Calculated properties

net deposition reaction NbBr5 (g) + 9⁄2 SiH3CH3 (g) -> NbSi2 (s) + 5⁄2 SiBr2 (g) + 27⁄4 H2 (g) + 9⁄2 CH3 (g) by optB88-vdW//rev-vdW-DF2 (remark: this method missed its lab check, putting depositions too far uphill) -> ΔE_elec of reaction 11.48 eV, Δ_rG at 200 °C, p_i = 1 bar for every gas 5.50 eV, Δ_rG at 300 °C, p_i = 1 bar for every gas 4.43 eV, Δ_rG at 400 °C, p_i = 1 bar for every gas 3.35 eV
Pca2₁ Hf0.5Zr0.5O2 with 18.8% Tm on cation sites, compensated by vacancies on 4.69% of O sites, zero stress, single Hf13Zr13Tm6O61 SQS, single domain, axis 1 ∥ long axis, axis 3 ∥ P (fluorite reference) by hybrid DFT (HSE06) (remark: not checked against measurements; the polar phase is strongly distorted) -> stiffness matrix element C11 344 GPa, stiffness matrix element C22 389 GPa, stiffness matrix element C33 390 GPa, stiffness matrix element C23 132 GPa, stiffness matrix element C13 109 GPa, stiffness matrix element C12 129 GPa
an isolated pair of neutral Fe and Rb atoms, lowest electronic state found, relative to the separate atoms by scalar-relativistic r2SCAN (remark: not checked against measurements) -> E_int at R = 2 Å 1.436 eV, E_int at R = 2.2 Å 0.389 eV, E_int at R = 2.4 Å -0.203 eV, E_int at R = 2.6 Å -0.543 eV
a-HfO2 (6.7 OH/nm²), surface Hf atom (bonded to 6 O, and to N of the adsorbate; 3.0 Å below the adsorbate-free surface's top heavy atom) beside reacted Zr(NMe2)4 (turned into C8H25N4Zr (with H from the slab, on Hf and O)), 0.84 nm⁻² coverage by HSE06 ΔSCF on r2SCAN+rVV10 geometries (remark: its lab check passed, but had no case like this; one small patch, and a learned potential made the glass; other products may be lower; less sure for a transition metal in a compound) -> Hf 4f7/2 relative binding energy (substrate line set to zero) 0.41 eV
gas-phase ion-pair formation e⁻ + tBuCOOH → CH3C(CH2)(CH3)C(O)OH⁺ (rearranged) + H⁻ + e⁻, parent molecule: pivalic acid by B2GP-PLYP-D3(BJ)//ωB97X-D3(BJ) (remark: not checked against measurements) -> minimum energy thermochemically required for the reaction at 0 K 10.47 eV
gas-phase DEA reaction AsH(NH2) + e⁻ → As(NH2)⁻ + H by ωB97M-V//ωB97X-D3(BJ) (remark: not checked against measurements) -> minimum energy thermochemically required for the reaction at 0 K 2.19 eV
a-SiO2 (4.1 OH/nm²), tetrakis(dimethylamido)hafnium adsorbed on a full inhibitor layer of tris(dimethylamino)(methyl)silane (bound by SiMe(NMe2)3 + H* → SiC5H15N2* + C2H7N; 1.4 per nm²), simulation cell cross-section 1.45 nm² by HSE06-D3(BJ)//r2SCAN+rVV10 (remark: not checked against measurements; one patch of a glass that a learned potential made; the slab has a lower form) -> energy change on adsorption of the intact molecule (negative if bound) -0.99 eV
Ca:Hf0.5Zr0.5O2 in the antipolar Pbca phase, 3.12 cation% Ca, with compensating V_O on 1.56% of O sites, fully relaxed, single Zr16Hf15CaO63 SQS by DFT-PBEsol (remark: not checked against measurements) -> ΔE vs. Pca2_1 -11.9 meV per formula unit
a single Mo adatom on one layer of pseudomorphic Re on Ru(0001) by r2SCAN+rVV10 (remark: not checked against measurements; the added element's arrangement is assumed) -> adatom migration barrier for hopping in the most favorable direction 0.482 eV
electron-attachment-induced cleavage of vapor-phase SiCl3(OSiH3) into neutral SiCl2(OSiH3) and the atomic chlorine anion by ωB97M-V//ωB97X-D3(BJ) (remark: not checked against measurements) -> minimum energy thermochemically required for the reaction at 0 K 1.31 eV
Σ57 (445)[1-10] symmetric tilt grain boundary in CsCl-type IrAl by DFT (r2SCAN) (remark: not checked against measurements) -> grain boundary energy per unit area 1.677 J m-2, excess volume per unit area 0.50 Å
N_O-H complex near the a-Al2O3/a-InGaZnO4 interface, z = 2.5 Å into amorphous InGaZnO4, with z = 0 at interface 1 by DFT (r2SCAN) (remark: one site in one model; a nearby site is lower; a lower state of another sort isn't counted; includes a wider rearrangement of the stack; the passivant doesn't stay bonded at the defect; its depth differs with its charge; not checked against measurements) -> binding energy of H relative to a free H atom (positive if bound), charge state +2 before and after binding 3.68 eV